formula	system	functional	remark	result
zinc-blende GaAs	Mg_{Ga}–O_{As} center, charge -2, Cs symmetry, local vibrational mode: the 2nd highest of 3, shared by the defect's O and Mg	DFT-r2SCAN	-	harmonic wavenumber 491 cm-1; harmonic wavenumber (64-site cell, one k-point) 487 cm-1; harmonic wavenumber (¹⁸O in place of ¹⁶O at the defect's O) 470 cm-1; harmonic wavenumber (²⁶Mg in place of ²⁴Mg at the defect's Mg) 487 cm-1
reaction 14 Mo2N(s) + Mo(CO)6(g) → 6 Mo2C(s) + 3 MoO2(s) + 14 MoN(s)	-	r2SCAN+rVV10//rev-vdW-DF2	this method missed its lab check, putting depositions too far uphill	electronic reaction energy -14.26 eV; reaction free energy with each gas at 1 bar (200 °C) -11.66 eV; reaction free energy with each gas at 1 bar (300 °C) -11.09 eV; reaction free energy with each gas at 1 bar (400 °C) -10.51 eV
HfO₂ (polar orthorhombic, No. 29) doped with Y and Mo on 6.25% and 3.12% of the cation sites respectively	0 GPa, Hf₂₉Y₂MoO₆₄ quasirandom supercell, single configuration	r2SCAN+rVV10	-	effective coordination number of O 3.3; mean bond length of O 2.125 Å
reactant complex of the gas-phase protolysis MoH(CH3O)Cp2 + CH3OH → Mo(CH3O)2Cp2 + H2	multiplicity = 1	PBE0-D3(BJ)//ωB97X-D3(BJ)	not checked against measurements	enthalpy at 298 K relative to the separated reactants -46.3 kJ/mol
cubic Y₂O₃	Fe_{Y} defect, Y site, CN = 6 (O), d_avg = 2.28 Å, M = 3 μB (q = +2), 4 μB (q = +1)	DFT-HSE06	such values missed their lab check	emission width at 0 K (electron capture at charge +2) 0.61 eV
substrate-free Hf₀.₅Zr₀.₅O₂ film 6 cation layers thick, cut parallel to the (1̄11) plane of the monoclinic P21/c crystal	Ga-doped on Hf sites, 2 Ga and 1 O vacancy per 44 Å² cell, Hf and Zr alternating by plane, bare, dopants in the outermost cation layer	r2SCAN+rVV10	not checked against measurements	mean effective coordination number of Ga 3.95; mean bond length of Ga 1.878 Å; mean Bader charge of Ga 1.90 e; shortest distance from Ga to Ga 3.43 Å; shortest distance from Ga to O vacancy 2.13 Å; mean change in the bond vectors far from the dopants 0.00 Å
hydrogenated amorphous carbon (a-C:H) with 36% H (modelled as C96H54)	reaction C=C + HBr → C(Br)-CH of one molecule with one C=C bond, at one 1.34 Å bond picked as typical, with the attacked C bonded to 1 H and 2 C, and the double bond's other C to 3 C at angles of 114° and 123° to the bond	r2SCAN+rVV10	this method missed its lab check on reaction energies; the glass is a bond-switching model	free energy of reaction (each gas at 1 bar, 25 °C) 2.02 eV; free energy of reaction (each gas at 1 bar, 400 °C) 2.67 eV; free energy of reaction (each gas at 1 bar, 900 °C) 3.53 eV
interface diffusion of P along the Rh(111)‖3C-SiC(111) coincidence interface (Si-terminated 3C-SiC)	4:3 coincidence cell, rotation angle 30°, SiC strained by 0.7% and 0.7%	DFT-r2SCAN	this method missed its lab check; an idealized interface	energy of the substitutional P above the most stable state of P there 0.00 eV; energy of the pair of substitutional P and a vacancy on Rh sites above the most stable state of P there 1.09 eV; energy of the P interstitial or interstitialcy above the most stable state of P there 0.85 eV
Ca-doped wurtzite ZnS with Ca on 25% of cation sites	zero stress, one Zn₃₆Ca₁₂S₄₈ special quasirandom structure (SQS), single-domain	DFT (LDA)	not checked against measurements	elastic constant C11 82 GPa; elastic constant C12 47 GPa; elastic constant C13 37 GPa; elastic constant C33 85 GPa; elastic constant C44 20 GPa
Zr diffusion in bulk fcc Al	-	DFT-r2SCAN	this method missed its lab check	migration barrier of the pair of substitutional Zr and a vacancy on Al sites 1.31 eV
corundum (Al₂O₃)	Y_{Al}–V_{Al} center, charge 0, spin 1/2, about C1 symmetry, nucleus: Al with 6 O at 1.86 to 1.94 Å, 1.89 Å from the atom with the most spin	DD-PBE0 on HSE06 geometries	a lower, rearranged state exists	quadrupole coupling eQVzz/h of ²⁷Al -3.82 MHz; net spin on the atom (in its Voronoi cell) -0.005 electrons
silicon-doped Hf₀.₇₅Zr₀.₂₅O₂ in the polar Pca2_1 phase, Si on 6.25% of cation sites	0 GPa, Hf₂₃Zr₇Si₂O₆₄ quasirandom supercell, single configuration	r2SCAN+rVV10	not checked against measurements	lattice constant a 5.281 Å; lattice constant b 4.997 Å; lattice constant c 5.027 Å